Within PBE0-D3(BJ) on r2SCAN+rVV10 geometries, one N2 molecule in a-GeSe (at one cell's lowest site, centred 3.34 Å from the nearest atom of the undisturbed glass, closest contact N to Ge 3.35 Å) (remark: not checked against measurements; a learned potential made the glass) is found to have a binding energy of the dissolved species in the host (free gas as zero, negative if bound) of -0.24 eV.
Zn on B's site in ZrB2 (P6/mmm) (rich limits set by the pure elements or spontaneous vacancies, ignoring other compounds) was studied in r2SCAN (remark: not checked against measurements; may not be converged with the cell's size), where its heat of solution of bulk zinc at the Zr-rich limit equals 1.17 eV and its heat of solution of bulk zinc at the B-rich limit equals 2.77 eV.
Within PBEsol on r2SCAN geometries, interstitially incorporated V in amorphous Ta50N32O18 (relaxed from the largest voids, mean over sites) (remark: not checked against measurements; a learned potential made the glass; an estimate, as the glass settled further at some sites) is found to have a solution energy relative to bulk V of -0.10 eV.
A zinc-for-niobium substitution (Zn_Nb) in cubic NbC (niobium carbide) (Fm-3m) was studied in r2SCAN (remark: not checked against measurements), where its defect formation energy of dissolved Zn, chemical potentials fixed by bulk Zn and bulk Nb equals 3.83 eV.
Within r2SCAN, interstitial Rh in NiSi (Pnma) (remark: not checked against measurements; it pushes an atom of Ni off its site) is found to have a solution energy of Rh relative to bulk Rh of 0.07 eV.
Within r2SCAN+rVV10 on r2SCAN geometries, interstitially incorporated Co in amorphous LaAlO3 (charge +1, Fermi level at mid-gap, mean over cells' lowest sites) (remark: not checked against measurements; a learned potential made the glass) is found to have a solution energy relative to bulk Co of 1.20 eV and a solution energy (atomic Co reference) of -3.70 eV.
Within optB86b-vdW on r2SCAN geometries, Sc on Co's site in CoSi2 (Fm-3m) (remark: not checked against measurements) is found to have a defect formation energy of dissolved Sc, chemical potentials fixed by bulk Sc and bulk Co of 2.97 eV.
interstitially incorporated Na in amorphous Y2O3 (charge +1, Fermi level at mid-gap, mean over cells' lowest sites) was studied in r2SCAN (remark: not checked against measurements; a learned potential made the glass; the glass settled further in some cells), where its solution energy relative to bulk Na equals -1.51 eV.
A molybdenum-for-silicon substitution (Mo_Si) in orthorhombic TiSi (titanium silicide) (Pnma) was studied in RPBE on r2SCAN geometries (remark: not checked against measurements), where its defect formation energy of dissolved Mo, chemical potentials fixed by bulk Mo and bulk Si equals 2.72 eV.
One He atom in a-As2Se3 (at one cell's lowest site, centred 3.27 Å from the nearest atom of the undisturbed glass, closest contact He to Se 3.38 Å) was studied in r2SCAN+rVV10 (remark: not checked against measurements; a learned potential made the glass), where its binding energy of the dissolved species in the host (free gas as zero, negative if bound) equals -0.01 eV and its change in zero-point energy on dissolution equals 0.02 eV.
Within RPBE on r2SCAN geometries, a calcium substitutional (Ca_Cu) in cubic Cu (Fm-3m) (remark: not checked against measurements) is found to have a solution energy of Ca relative to bulk Ca of 1.15 eV.
Within RPBE on r2SCAN geometries, interstitially incorporated La in amorphous Ru37Ta37N26 (relaxed from the largest voids, mean over sites) (remark: not checked against measurements; a learned potential made the glass) is found to have a solution energy relative to bulk La of 0.48 eV.
A potassium-for-niobium substitution (K_Nb) in trigonal Nb2N (niobium nitride) (P-31m) was studied in PBEsol on r2SCAN geometries (remark: not checked against measurements), where its defect formation energy of dissolved K, chemical potentials fixed by bulk K and bulk Nb equals 5.34 eV.
Within PBEsol on r2SCAN geometries, a lithium-for-silicon substitution (Li_Si) in hexagonal Pd2Si (palladium silicide) (P-62m) (the lowest of the inequivalent sites, rich limits set by the pure elements or spontaneous vacancies, ignoring other compounds) (remark: not checked against measurements) is found to have a heat of solution of bulk lithium at the Pd-rich limit of -1.18 eV and a heat of solution of bulk lithium at the Si-rich limit of 1.11 eV.
One Ne atom in a-ZrSiO4 (at one cell's lowest site, centred 2.48 Å from the nearest atom of the undisturbed glass, closest contact Ne to O 2.60 Å) was studied in r2SCAN on r2SCAN+rVV10 geometries (remark: not checked against measurements; a learned potential made the glass), where its binding energy of the dissolved species in the host (free gas as zero, negative if bound) equals 0.09 eV.
Within optB86b-vdW on r2SCAN geometries, a rhenium-for-zirconium substitution (Re_Zr) in cubic ZrC (zirconium carbide) (Fm-3m) (rich limits set by the pure elements or spontaneous vacancies, ignoring other compounds) (remark: not checked against measurements) is found to have a heat of solution of bulk rhenium at the Zr-rich limit of 2.26 eV and a heat of solution of bulk rhenium at the C-rich limit of 1.07 eV.